| compound | symmetry | method | result |
|---|---|---|---|
| C14 YRu₂ | - | r2SCAN meta-GGA | density 9.14 g/cc; signed distance to the hull of all other phases (positive above) -123 meV/atom; cohesive energy per atom 5.89 eV atom⁻¹ |
| cubic K₂CaC₄ | #224 | r2SCAN meta-GGA | density 1.54 g/cc; signed distance to the hull of all other phases (positive above) 349 meV/atom; cohesive energy per atom 4.66 eV atom⁻¹ |
| tetragonal LiCoAl₂ | #123 | GGA-PBE | density 3.76 g/cc; cohesive energy per atom 3.73 eV atom⁻¹; N(EF) 0.28 per eV per atom |
| hexagonal TlVCl₃ | #194 | r²SCAN+rVV10 | density 5.00 g/cc; signed distance to the hull of all other phases (positive above) -27 meV/atom; cohesive energy per atom 3.82 eV atom⁻¹ |
| monoclinic Li₄VI₆F | #8 | r²SCAN+U+rVV10 | density 4.08 g/cc; signed distance to the hull of all other phases (positive above) 69 meV/atom |
| trigonal SrPu₂O₆ | #151 | r2SCAN meta-GGA | density 9.40 g/cc; signed distance to the hull of all other phases (positive above) 76 meV/atom; cohesive energy per atom 5.94 eV atom⁻¹ |
| Hf3Ga2 | P4/mbm | r2SCAN meta-GGA | density 11.73 g/cc; signed distance to the hull of all other phases (positive above) 15 meV/atom; cohesive energy per atom 5.47 eV atom⁻¹; N(EF) 0.91 per eV per atom |
| tetragonal ThRhSi | #109 | r2SCAN meta-GGA | density 9.64 g/cc; signed distance to the hull of all other phases (positive above) 15 meV/atom; cohesive energy per atom 6.40 eV atom⁻¹; N(EF) 0.64 per eV per atom |